Calculated properties

Task: estimate the DFT (r2SCAN) result for a free-standing 0.71 nm thick (111) film of Al3Sc [Pm-3m] (3 atomic layers, with 3.5 Cl atoms/nm² adsorbed in an ordered layer on the top face, 300 K, current along [1-21]) (remark: not checked against measurements).
Answer: ballistic conductance per unit width 2.85 G₀/nm, ballistic conductance per unit cross-sectional area 0.312 ×10¹⁵ S/m², ballistic conductance per unit area relative to bulk 0.555 and bulk-normalized conductivity (CRTA, same τ as bulk) 0.204

Q: What does DFT (PBEsol) give for the perovskite polymorph of SrSnO3 ((001)-oriented film under 0% biaxial strain, Pnma phase, pseudocubic axes with a ≤ b) (remark: not checked against measurements)?
A: The unit cell parameter a is 4.044 Å, the b is 4.044 Å, the lattice parameter c is 4.046 Å, the cell volume divided by the number of formula units is 66.17 Å^3, the mean bridging-anion bond angle between neighbouring octahedra is 155.8 degrees and the greatest deviation of any interaxial angle from 90° is 0.3 degrees.

Task: estimate the HSE06 on r2SCAN+rVV10 geometries result for planar-constrained hexagonal h-GaN with 8.33% of the cations replaced by Y (-3% biaxial strain relative to the wurtzite phase's (0001) plane, one Ga44Y4N48 SQS cell) (remark: not checked against measurements).
Answer: energy relative to the wurtzite film 596.5 meV per formula unit

Task: estimate the r2SCAN-D4//PBE0-D3(BJ) result for the gas-phase reaction B(NEtMe)3 + H2S → B(NEtMe)2(SH) + HNEtMe (remark: not checked against measurements).
Answer: ΔH(298 K) of reaction 17.1 kJ/mol

Q: What does ωB97X-D3(BJ) give for the product complex for the gas-phase abstraction reaction Ti(CH3)Cl3 + H → Ti(CH3)Cl2 + HCl (2S+1 = 2)?
A: The scissile Ti–Cl bond distance is 2.53 Å, the Mayer bond order of the Ti–Cl bond broken in the reaction is 0.42, the distance between the H and Cl atoms that become bonded in the reaction is 1.31 Å and the Mayer bond order for the hydrogen–chlorine bond established in the course of the reaction is 0.86.

Task: estimate the r2SCAN+rVV10//rev-vdW-DF2 result for splitting of chemisorbed CH2CHNCH2 into adsorbed CH2CNCH2 and a hydrogen adatom on Si-terminated NiSi2(111) (remark: not checked against measurements).
Answer: ΔEr (each adsorbed species calculated separately) 0.57 eV

Q: What does DLPNO-CCSD(T)/CBS//B3LYP-D4 plus ωB97M-V/SMD solvation give for the reaction of SiH(NH2)2-NHSiH3 (H-rich nitride or polysilazane model cluster) with HF2⁻ in water to break the Si–N bond (extra explicit waters: 3, etchant: 1 M, mechanism: associative, path: alternative to the lowest found) (remark: this method missed its lab check; ωB97M-V's Si-N barriers are far below those from measured etch rates)?
A: The Gibbs free energy barrier at 25 °C (largest rise from the reactants or any preceding minimum) is 94.2 kJ/mol.

Q: What does DFT (r2SCAN) give for hydrogen at the asymmetric Σ75 (3 -4 0)/(2 -11 10) grain boundary with 52.2° misorientation in body-centered cubic molybdenum (putative ground state, 1.34 solutes/nm²)?
A: The minimum H–Mo separation is 1.93 Å, the mean net atomic charge of the H solutes from Bader analysis is -0.46 e and the average volume of the Voronoi polyhedra around the H solute atoms is 11.2 Å^3.